Calculated properties

near-interface H_i at the GaAs(001)/pseudomorphic In0.5Ga0.5P interface, distance from interface 1 4.2 Å into GaAs, charge +1 structure bonded to 1 As + 1 Ga, charge -1 structure bonded to 1 Ga by r2SCAN (remark: one site in one model; the same calculation in HSE06 missed its lab check) -> effective correlation energy U_eff at charge state 0 -0.67 eV
α-quartz SiO2(0001) slab at a geminal hydroxyl coverage of 9.7 OH/nm², etch step (*O)2SiF2 + HCl(g) + NH3(g) → (*O)SiClF2 + *OH + NH3(g) (HCl breaking the Si-O back bond, with NH3 as the proton's relay), cell area 1.44 nm² by rev-vdW-DF2//r²SCAN+rVV10 (remark: r2SCAN+rVV10 missed its lab check on barriers; a higher saddle may lie on the way; the saddle covers only a later part of the step; the saddle covers only part of the step) -> reverse barrier from the adsorbed products 0.16 eV
monoclinic HfO2 (space group P21/c), Mg on Hf's site next to Nb on Hf's site, charge -1, atom: O with 1 Nb at 1.87 Å, 1 Hf at 2.08 Å and 1 Mg at 2.27 Å, 1.9 Å from the defect by r2SCAN -> ground-state q_Bader(O) -1.20 e, change in O Bader charge relative to the perfect crystal 0.09 e
Si dangling bond with three N back-bonds and added SH near the Si3N4 interface on the polar faces of GaN, 1.0 Å inside the a-Si3N4 layer, measured from interface 2 with the N-face (000-1) of GaN by HSE06 (remark: one site in one model; the passivant also bonds to other atoms; the passivant doesn't stay bonded at the defect; the defect moves or rebonds away from this site) -> total spin magnetic moment (q = +2) 0.00 μB